At the r2SCAN level, the (110) surface of Ta4WMo in P4/mmm (6.8 Å film) shows a surface formation energy of 2.88 J/m^2.

According to MACE-MPA-0 (machine-learned potential), a (11-20)-oriented surface of Nb4W2Mo3 in P-3m1 (film thickness 6.8 Å) has a surface formation energy of 2.68 J/m^2.